First-principles data

crystal; symmetry; theory; remark; result
LiBiHf₂O₆; P4/mmm, tetragonal; DFT (PBE); -; "unit-cell edge length a 4.094 angstrom; c-axis lattice parameter 8.270 angstrom; D_calc 8.014 g/cc; average nearest-neighbor distance 2.211 angstrom"
CsRbHfI₆; F4̄3m, cubic; DFT (PBE); without LO-TO splitting; top zone-centre optical mode 147 cm^-1
CdSn₂ZnO₄; Pmm2, orthorhombic; PBE+D3(BJ); doubtful: it includes the strain energy of another functional's geometry; enthalpy of formation -1.16 eV atom⁻¹
Zn4SSeTe2; P3m1; DFT (PBE); -; calculated band gap 0.42 eV